Simulation summary

At the HSE06 level, Ag2Cl8NaPt (#10) shows a sizes of the largest moments within atomic spheres (Ag) of 0.20 μB and a sizes of the largest moments within atomic spheres (Cl) of 0.19 μB. At the HSE06 level, Ba3Mo2O8 (#5) shows a sizes of the largest moments within atomic spheres (Mo) of 0.41 μB. At the HSE06 level, MgMn4O8 (Pc) shows a sizes of the largest moments within atomic spheres (Mn) of 3.35 μB and a sizes of the largest moments within atomic spheres (O) of 0.10 μB. According to HSE06, Cr4Mg3O24P6 (#2) has a sizes of the largest moments within atomic spheres (Cr) of 2.39 μB.